## boron nitride (F-43m), complex of a Be-for-B substitution and a vacant N site, charge +1, spin 1/2, about C3v symmetry, nucleus: B with 4 N at 1.52 to 1.59 Å, 2.58 Å from the atom with the most spin, mean of 6 alike
hybrid DFT (HSE06) results
remark: in a test radical the isotropic part was over 25% off the all-electron value
a_iso(¹¹B): 1.14 MHz
A_dip(¹¹B) (A∥ = A_iso + 2A_dip): 0.62 MHz